Simulation summary

Crystal	Symmetry	Functional	Result
Ba2ZnIn3Ga4	P-4m2	r2SCAN	electrons per atom (filled shells, In 5p) 2.3; band centre from the Fermi level (filled shells, In 5p) -3.15 eV; electrons per atom (filled shells, Ga 4s) 1.2; band centre from the Fermi level (filled shells, Ga 4s) -6.15 eV; electrons per atom (filled shells, Ga 4p) 2.5; band centre from the Fermi level (filled shells, Ga 4p) -2.63 eV
L21 Ru2TiSi	-	r2SCAN	electrons per atom (filled shells, Ru 4d) 7.5; band centre from the valence band top (filled shells, Ru 4d) -3.35 eV; electrons per atom (filled shells, Ti 3d) 2.8; band centre from the valence band top (filled shells, Ti 3d) -3.26 eV; electrons per atom (filled shells, Si 3p) 2.8; band centre from the valence band top (filled shells, Si 3p) -5.00 eV
tetragonal Gd4Cu2O	I4/mmm	r2SCAN	electrons per atom (filled shells, O 2p) 4.8; band centre from the Fermi level (filled shells, O 2p) -5.72 eV
triclinic CaY2Si3O10	P-1	r2SCAN	electrons per atom (filled shells, Y 4d) 1.1; band centre from the valence band top (filled shells, Y 4d) -2.76 eV; electrons per atom (filled shells, Si 3p) 0.9; band centre from the valence band top (filled shells, Si 3p) -3.95 eV; electrons per atom (filled shells, O 2p) 5.1; band centre from the valence band top (filled shells, O 2p) -2.27 eV
cubic MoFe4Pt	F-43m	r2SCAN	electrons per atom (filled shells, Mo 4d) 5.3; band centre from the Fermi level (filled shells, Mo 4d) -2.83 eV; electrons per atom (filled shells, Fe 3d) 6.8; band centre from the Fermi level (filled shells, Fe 3d) -2.69 eV; electrons per atom (filled shells, Pt 5d) 9.0; band centre from the Fermi level (filled shells, Pt 5d) -3.86 eV
monoclinic CsIn(HPO4)2	P21/c	r2SCAN	electrons per atom (filled shells, H 1s) 0.4; band centre from the valence band top (filled shells, H 1s) -7.37 eV; electrons per atom (filled shells, P 3p) 1.1; band centre from the valence band top (filled shells, P 3p) -4.92 eV; electrons per atom (filled shells, O 2p) 5.0; band centre from the valence band top (filled shells, O 2p) -2.65 eV
orthorhombic Sc2Ni2Ge	Immm	r2SCAN	electrons per atom (filled shells, Ge 4p) 3.5; band centre from the Fermi level (filled shells, Ge 4p) -3.52 eV
monoclinic C19H13N5O2	Cc	r²SCAN+rVV10	electrons per atom (filled shells, C 2p) 2.7; band centre from the valence band top (filled shells, C 2p) -4.72 eV; electrons per atom (filled shells, H 1s) 0.7; band centre from the valence band top (filled shells, H 1s) -5.59 eV; electrons per atom (filled shells, O 2p) 4.7; band centre from the valence band top (filled shells, O 2p) -3.46 eV
Tl2MgHgI6	R3	r²SCAN+rVV10	electrons per atom (filled shells, Tl 6s) 2.0; band centre from the valence band top (filled shells, Tl 6s) -3.98 eV; electrons per atom (filled shells, Tl 6p) 1.0; electrons per atom (filled shells, Hg 5d) 10; band centre from the valence band top (filled shells, Hg 5d) -6.70 eV; electrons per atom (filled shells, I 5p) 5.4
monoclinic Ba2Gd(BO3)2Cl	P21/m	r2SCAN	electrons per atom (filled shells, Ba 5p) 5.9; band centre from the valence band top (filled shells, Ba 5p) -10.85 eV; electrons per atom (filled shells, Gd 5d) 1.2; band centre from the valence band top (filled shells, Gd 5d) -3.21 eV; electrons per atom (filled shells, Gd 4f) 7.1; band centre from the valence band top (filled shells, Gd 4f) -2.17 eV
orthorhombic Sr2Pb2YCu3O8	Pmna	r²SCAN+U	electrons per atom (filled shells, Cu 3d) 9.4; band centre from the valence band top (filled shells, Cu 3d) -3.38 eV; electrons per atom (filled shells, O 2p) 5.1; band centre from the valence band top (filled shells, O 2p) -2.77 eV
tetragonal LaIr2Zn9	I41/amd	r2SCAN	electrons per atom (filled shells, Zn 3d) 10; band centre from the Fermi level (filled shells, Zn 3d) -7.50 eV
monoclinic BaGa2SiO6	C2/c	r2SCAN	electrons per atom (filled shells, Ba 5p) 5.9; band centre from the valence band top (filled shells, Ba 5p) -9.91 eV; electrons per atom (filled shells, Ga 4s) 0.5; band centre from the valence band top (filled shells, Ga 4s) -5.72 eV; electrons per atom (filled shells, Ga 4p) 0.8; band centre from the valence band top (filled shells, Ga 4p) -3.23 eV
triclinic C8H11BF4N6O2	P-1	r²SCAN+rVV10	electrons per atom (filled shells, O 2p) 4.7; band centre from the valence band top (filled shells, O 2p) -3.37 eV; electrons per atom (filled shells, N 2p) 3.7; band centre from the valence band top (filled shells, N 2p) -5.33 eV; electrons per atom (filled shells, F 2p) 5.6; band centre from the valence band top (filled shells, F 2p) -4.31 eV
orthorhombic LaYNiPd	Amm2	r2SCAN	electrons per atom (filled shells, Ni 3d) 8.9; band centre from the Fermi level (filled shells, Ni 3d) -1.61 eV; electrons per atom (filled shells, Pd 4d) 9.2; band centre from the Fermi level (filled shells, Pd 4d) -3.62 eV
triclinic C24H22FeN4O2	P-1	r²SCAN+rVV10	electrons per atom (filled shells, N 2p) 3.6; band centre from the valence band top (filled shells, N 2p) -4.93 eV; electrons per atom (filled shells, H 1s) 0.7; band centre from the valence band top (filled shells, H 1s) -6.70 eV; electrons per atom (filled shells, Fe 3d) 6.7; band centre from the valence band top (filled shells, Fe 3d) -0.63 eV
hexagonal Na3Sr3Sb2As	P-62m	r²SCAN+rVV10	electrons per atom (filled shells, Sb 5s) 1.8; band centre from the valence band top (filled shells, Sb 5s) -8.01 eV; electrons per atom (filled shells, Sb 5p) 4.9; band centre from the valence band top (filled shells, Sb 5p) -1.10 eV; electrons per atom (filled shells, As 4s) 1.8; band centre from the valence band top (filled shells, As 4s) -9.29 eV
rhombohedral Na3Tl4AgCl8	R-3m	r²SCAN+rVV10	electrons per atom (filled shells, Tl 6s) 1.9; band centre from the valence band top (filled shells, Tl 6s) -3.88 eV; electrons per atom (filled shells, Tl 6p) 0.8; electrons per atom (filled shells, Ag 4d) 9.9; band centre from the valence band top (filled shells, Ag 4d) -1.80 eV; electrons per atom (filled shells, Cl 3p) 5.6
tetragonal PrNi2B2C	I4/mmm	r2SCAN	electrons per atom (filled shells, C 2p) 3.2; band centre from the Fermi level (filled shells, C 2p) -4.78 eV
monoclinic HfTi2Ni3PdAs4	Pm	r2SCAN	electrons per atom (filled shells, Hf 5d) 3.2; band centre from the Fermi level (filled shells, Hf 5d) -3.37 eV; electrons per atom (filled shells, Ti 3d) 2.9; band centre from the Fermi level (filled shells, Ti 3d) -2.33 eV; electrons per atom (filled shells, Ni 3d) 8.9; band centre from the Fermi level (filled shells, Ni 3d) -2.30 eV
monoclinic MgH2Cl2	C2/m	r²SCAN+rVV10	electrons per atom (filled shells, H 1s) 1.0; band centre from the valence band top (filled shells, H 1s) -2.33 eV; electrons per atom (filled shells, Cl 3p) 5.7; band centre from the valence band top (filled shells, Cl 3p) -1.17 eV
tetragonal Sc4RuAg	P4/mmm	r2SCAN	electrons per atom (filled shells, Sc 3d) 1.8; band centre from the Fermi level (filled shells, Sc 3d) -1.24 eV; electrons per atom (filled shells, Ru 4d) 7.5; band centre from the Fermi level (filled shells, Ru 4d) -2.05 eV; electrons per atom (filled shells, Ag 4d) 9.7; band centre from the Fermi level (filled shells, Ag 4d) -5.32 eV
Y8PtIn3	P63mc	r2SCAN	electrons per atom (filled shells, In 5p) 2.7; band centre from the Fermi level (filled shells, In 5p) -1.90 eV
tetragonal Sr5BiNi2O10	I4/mmm	r²SCAN+U	electrons per atom (filled shells, O 2p) 5.1; band centre from the Fermi level (filled shells, O 2p) -2.16 eV